Calculations on hexagonal BaF2 (at a pressure of 4 GPa) with r2SCAN meta-GGA yield a lattice constant a of 4.356 Å, a lattice constant c of 5.775 Å, a density of 6.135 g/cm³, a mean distance to the nearest neighbour of 2.639 Å, a shortest distance from Ba to its first shell of neighbours of 2.515 Å and a longest distance from Ba to its first shell of neighbours of 2.515 Å. In the lab, BaF2 (fluorite, Fm-3m) at ambient pressure shows a density of 4.83 g/cm³. Calculations on Cu2Fe3Ho (space group #191) with PBEsol+SOC yield a calculated band gap of 0.0 eV. With HSE06 hybrid DFT, we obtain for BPt (space group #139) a calculated band gap of 0.0 eV. Calculations on Ge2LaMo2O16Y3 (space group #5) (+1.5% biaxial strain parallel to (010)) with r2SCAN meta-GGA (remark: doubtful) yield an electron effective mass of 2.59 electron masses. With TM, we obtain for Cd2Ti5 (space group #12) a density of states within about 0.2 eV of the Fermi level of 1.320 states/eV per atom. With r²SCAN+D3(BJ), we obtain for S6SnTaZr (space group #8) (+1% biaxial strain parallel to (001)) a volume of 22 Å³ per atom. Calculations on Se4YZr2 (space group #10) with GFN1-xTB (tight binding) (remark: doubtful: it relaxed to a cell whose proportions differ from the given one's by over 8%) yield a density of states within about 0.2 eV of the Fermi level of 4.095 states/eV per atom. With DFT (PBEsol), we obtain for Cd4SSeTe2 (space group #115) a lattice constant a of 4.417 Å, a lattice constant c of 12.40 Å, a density of 5.599 g/cm³ and a mean distance to the nearest neighbour of 2.660 Å. Calculations on CoCuS2Y4 (space group #38) with PBEsol+DMFT yield a largest lasting moment of a d shell in the paramagnet of 0.285 μB, a largest instantaneous moment of a d shell of 1.466 μB and a mass enhancement of the quasiparticles of 1.162. Calculations on S5SnTeW2 (space group #8) with HSE06+D3 yield a lattice constant a of 17.57 Å, a lattice constant b of 3.313 Å, a lattice constant c of 7.179 Å, a density of 6.564 g/cm³, a mean distance to the nearest neighbour of 2.454 Å and a β of the conventional cell of 110.4 °. Calculations on GaSn2Ti3Zr3 (space group #189) with HISS+SOC yield a calculated band gap of 0.0 eV. Calculations on AgCu3Te4Ti (space group #23) (-0.8% biaxial strain parallel to (001)) with r2SCAN meta-GGA (remark: doubtful) yield a hole mass (harmonic mean over directions) of 1.015 m_e. With r2SCAN meta-GGA, we obtain for TaNb2N3 (space group Immm) (at 1.5 GPa) a volume of 11 Å³ per atom. Calculations on Al2Ru (space group #139) with HSE06 hybrid DFT yield a volume of 14 Å³ per atom. With r2SCAN meta-GGA, we obtain for cubic perovskite AgF3Ni a largest spin moment on one atom of 1.707 μB. Calculations on AgAuPt3 (space group #1) with N12 yield a density of states within about 0.4 eV of the Fermi level of 0.901 states/eV per atom. Calculations on S2Sn (space group #14) (-1% biaxial strain parallel to (100)) with HSE06+D3 yield a longest distance from Sn to its first shell of neighbours of 2.414 Å and a strain normal to the (100) plane of 0.438 %. Calculations on H6Na3Re (space group #225) with PBEsol+SOC yield a magnetic moment of 0.2 μB per atom. Calculations on Cl6K2ScTl (space group #123) with rev-vdW-DF2 yield a density of states within about 0.2 eV of the Fermi level of 0.163 states/eV per atom. Calculations on B4CdMg (space group #8) with PET-MAD-S 1.6 (machine-learned potential) yield a shear modulus (Hill average) of 83.75 GPa, a Young's modulus (Hill average) of 211.5 GPa, a highest zone-centre vibration of the computed cell of 820.6 cm⁻¹, an energy relative to the Pmmm order of -7.117 meV/atom, a Poisson's ratio (Hill average) of 0.263 and a longitudinal speed of sound in a polycrystal of 7.312 km/s. With DFT-LDA, we obtain for Ca2Ge2P2PdRh3 (space group #5) (remark: doubtful: it includes the strain energy of another functional's geometry) a formation energy of -0.9 eV per atom. With MACE-MPA-0 (machine-learned potential), we obtain for Cu6Ga (space group #166) an elastic constant C11 of 215.0 GPa, an elastic constant C12 of 99.18 GPa, an elastic constant C13 of 64.57 GPa, an elastic constant C33 of 247.2 GPa and an elastic constant C44 of 26.24 GPa. With PET-OMat-S (machine-learned potential), we obtain for BiCs4Hg4Sb3Tl4 (space group #160) a volume of 43 Å³ per atom. Calculations on I3SbZn3 (space group #6) with HSE06 hybrid DFT yield a calculated smallest direct gap of 1.848 eV.